formula & system & functional & remark & initial mean ICOHP of intact Al–N backbonds, surface Al later bonded to 1 added F [eV] & mean ICOHP per intact Al–N back bond in the modified surface, surface Al carrying 1 added F [eV] \\
\hline
AlN(10-10), with one F on each top Al and one H on each top N, after replacing 6.5 N per nm² by 3 F each & 0.93 nm² cell & r²SCAN+rVV10 & a rebuilt layer, which a real surface needn't reach; from a provisional projection & -5.62 & -5.93 \\